DFT results

| formula | space group | functional | result |
|---|---|---|---|
| Li3Ce3TiS8 | R-3m | DFT-r2SCAN | NN Ti–S separation 2.49 Å; NN Li–S separation 2.72 Å; NN Ce–S separation 2.80 Å |
| Zr2NbIn | P4/mmm | DFT-r2SCAN | Zr 4d contribution to N(EF) in states per eV per Zr atom 0.74; Nb 4d contribution to N(EF) in states per eV per Nb atom 1.27; In 5s contribution to N(EF) in states per eV per In atom 0.018; In 5p contribution to N(EF) in states per eV per In atom 0.48 |
| Sr2Pd5Zn4 | Fmmm | DFT-r2SCAN | Fermi-level density of states 0.35 per eV per atom |
| anti-Ruddlesden–Popper Ca4As2O | I4/mmm | DFT-r2SCAN | magnitude of the O quadrupole coupling constant 2.37 MHz; frequency of the uppermost O NQR line 0.710 MHz |
| Ag6InCl12 | R-3 | r2SCAN+rVV10 | computed band gap 0.00 eV |
| MnPd14Sn | P4/mmm | DFT-r2SCAN | elastic stiffness constant C11 257 GPa; elastic stiffness constant C12 106 GPa; elastic stiffness constant C13 160 GPa; elastic stiffness constant C33 208 GPa; elastic stiffness constant C44 77.0 GPa; elastic stiffness constant C66 25.6 GPa |
| BaHfH6 | P2/c | r2SCAN shifted to the HSE06 gap | E_onset (direct absorption, α = 1/μm) 3.78 eV; computed onset energy in excess of the band gap Eg 0.17 eV; E_onset (direct absorption, α = 10/μm) 4.03 eV; direct absorption coefficient at 589 nm 0.00 per μm; η_max of an ideal 0.5 μm thick solar cell (direct transitions only) 0.3 % |
| Zr2FeSi2 | C2/m | DFT-r2SCAN | log-log slope of magnetic moment versus volume 2.40; bulk modulus 146 GPa |